scalar-relativistic r2SCAN predicts that an isolated system of one neutral sulfur atom and one neutral iodine atom (for the lowest state found, signed by the polarity of the iodine end) has a dipole moment (0.6 Å apart) of 0.23 D, a dipole moment (0.7 Å apart) of 0.66 D, a dipole moment (0.8 Å apart) of 1.73 D, a dipole moment (0.9 Å apart) of 1.86 D, a dipole moment (1 Å apart) of 0.40 D and a dipole moment (1.1 Å apart) of -0.04 D.
r2SCAN+rVV10//rev-vdW-DF2 predicts that scission of surface-bound CH3C(CH2)(CH3)NH2 into surface-bound CH3C(CH2)CH3 and NH2 on Cu(111) (remark: not checked against measurements) has a reaction energy (each species adsorbed separately) of 0.04 eV.
r2SCAN+rVV10 predicts that an M-phase (P21/c) HfO2 (-111) film with 6 layers of metal ions and vacuum on both sides (nothing adsorbed on either face) (remark: not checked against measurements) has an effective coordination number in cation layer 1 (counted from the surface, mean of both faces) of 5.8, an effective coordination number in cation layer 2 (counted from the surface, mean of both faces) of 6.8 and an effective coordination number in cation layer 3 (counted from the surface, mean of both faces) of 6.8.
r2SCAN predicts that an O atom (bonded to 2 In and 1 Ga; 2.40 Å from the defect) at an O vacancy holding one H (charge -1; as H on metal; the missing O was bonded to 1 In, 2 Ga and 1 Zn; nearest metals Ga at 1.8 Å, In at 2.0 Å, In at 2.2 Å, Zn at 2.5 Å and In at 3.2 Å) in In-Ga-Zn oxide (amorphous, 1:2:1 metal atomic ratio) (remark: such values missed their lab check; a learned potential made the glass; the structure isn't a minimum in HSE06; metals trap two of the electrons, and in HSE06 such forms are almost never as stable as charge +1) has a quadrupole coupling C_Q of ¹⁷O of 3.70 MHz and a field-gradient asymmetry η of 0.28.
ωB97M-V/SMD//B3LYP-D4 gives the cleavage of the B–O bond in the borosilicate glass model cluster BF2-OSi(OH)3 by aqueous HF (3 additional explicit water molecules, 1 M etchant, associative mechanism) (remark: this method missed its lab check; no saddle was found, so a constrained structure stands in for it) an electronic energy of the second transition state relative to the separated reactants (B-O breaks and H transfer) of -17.1 kJ/mol.
RPBE-D3//r2SCAN+rVV10 gives SiCl4 adsorbed on Si0.5Ge0.5(100)-(2×1), with one Cl on each dimer atom (coverage 0.82 per nm², intact) (remark: not checked against measurements; one random arrangement of the alloy) an adsorption energy (negative if bound) of -0.26 eV.
PBE0-D3(BJ)//ωB97X-D3(BJ) predicts that gas-phase NH3 activation by RuCl4 through oxidative addition to yield RuH(NH2)Cl4 (remark: the same calculation in ωB97M-V missed its lab check on transition metals' reaction enthalpies; a ground state's spin is unsure; spin-contaminated; a species has a lower, rearranged form; a species is a high-lying triplet, not what would really form) has a reaction enthalpy at 298 K of 145.3 kJ/mol.
rev-vdW-DF2 gives RhF on the (111) surface of rhodium precovered with 9.9 AlF species per nm² (cell cross-section 1.01 nm^2) (remark: the layer rearranges into a higher form than its reference, and a lower one may exist; an adsorbed state may be short-lived) a shortest bond from adsorbate Rh to surface Rh of 2.72 Å and a Rh-F bond length within the adsorbate of 1.96 Å.
r2SCAN + T-matrix and Boltzmann transport predicts that Hf substituting for Be in wurtzite beryllium oxide (defects of charge +2 at 1×10²⁰ cm⁻³, no scattering by free electrons or holes, mean over crystal directions) (remark: this method missed its lab check on dopants that give free carriers; rough, as an atom is too loosely held to be harmonic) has a lattice thermal conductivity at 300 K (with only the defect's mass change) of 182 W/(m K).
LDA gives NbOI2-structured NbOI2 in the monolayer limit (biaxial strain ε = -2%, relaxation started from a polar configuration) (remark: not checked against measurements; it has no polar well) a valence band maximum relative to the vacuum above of -5.266 eV and a conduction band minimum relative to the vacuum above of -4.725 eV.
ωB97M(2)//PBE0-D3(BJ) gives the gas-phase reaction AlMe3(NH2Me) → AlMe3 + MeNH2 (remark: this method missed its lab check) a bond dissociation enthalpy at 298 K of 110.1 kJ/mol.
r2SCAN on r2SCAN+rVV10 geometries predicts that a substitutional Er atom occupying the Li site at the (11-20) wall between 180° domains in R3c LiNbO3 (on the Y wall with the defect in charge state +2 at (0.25, 0.25, 0.25) of the paraelectric parent's rhombohedral cell, one defect every 82 Å² of wall) (remark: not checked against measurements) has a barrier for the same area of wall without the defect of 0.214 eV.